Crystal & Symmetry & Functional & Spectral width of the indefinite-permittivity range [eV] & Absorptive part ε2 of the interband dielectric function averaged from 800 to 2500 nm \\
\hline
YSc4 & I4/mmm & r2SCAN & 0.00 & 30 \\
Mg4In3Sn2 & No. 2 & r2SCAN & 0.00 & 74 \\
V2W3Mo2 & No. 12 & r2SCAN & 0.00 & 42 \\
Au2In & No. 36 & r2SCAN & 0.00 & 51 \\
LaPdCuAl2 & P4/nmm & r2SCAN & 0.00 & 36 \\
La3Cu4Ga7 & No. 12 & r2SCAN & 0.00 & 45 \\
CaYAu2In4 & No. 38 & r2SCAN & 0.00 & 32 \\
Y2Ir3AuGe4 & No. 115 & r2SCAN & 0.00 & 40 \\
Pd5PtAg4 & P4/mmm & r2SCAN & 0.00 & 29 \\
SrNiGa3 & Cmcm & r2SCAN & 0.00 & 43 \\
AgTaNbS4 & No. 156 & r²SCAN+rVV10 & 0.41 & 1.4 \\
Cu2AgZn6 & C2/m & r2SCAN & 0.00 & 39 \\
FeCo2Ni9 & No. 123 & r2SCAN & 0.00 & 34 \\
BaNi2In & R-3m & r2SCAN & 0.11 & 17 \\
FeRhAl2 & No. 123 & r2SCAN & 0.00 & 31 \\
AuSc5Se4 & I4/m & r2SCAN & 0.00 & 30 \\
LaZn5Al7 & No. 44 & r2SCAN & 0.00 & 92 \\
Sr2Ni3CuGe4 & No. 115 & r2SCAN & 0.00 & 36 \\
Y3TiGa12 & No. 123 & r2SCAN & 0.00 & 43 \\
La6PdAu & No. 139 & r2SCAN & 0.00 & 55 \\
Ti6RuTe2 & No. 189 & r2SCAN & 0.00 & 41 \\
Ba3Pd2In3 & No. 63 & r2SCAN & 0.00 & 31 \\
K6HgO2 & No. 162 & r²SCAN+rVV10 & 0.28 & 5.7 \\
SrRhPt & Imma & r2SCAN & 0.00 & 44 \\
AgGa2Sn & C2/c & r2SCAN & 0.00 & 76 \\
Ca5ZnIn4 & No. 123 & r2SCAN & 0.00 & 15 \\
ZrTa2Nb6 & No. 12 & r2SCAN & 0.00 & 44 \\
Sr2Pd6Ge & No. 164 & r2SCAN & 0.00 & 26 \\
BaLaPt2As2 & P-3m1 & r2SCAN & 0.23 & 18 \\
CaCuMg6O8 & No. 123 & r²SCAN+U & 0.28 & 0.90 \\
CaIn3Ga & No. 12 & r2SCAN & 0.00 & 65 \\
Ca6Ag2Zn & No. 69 & r2SCAN & 0.00 & 19 \\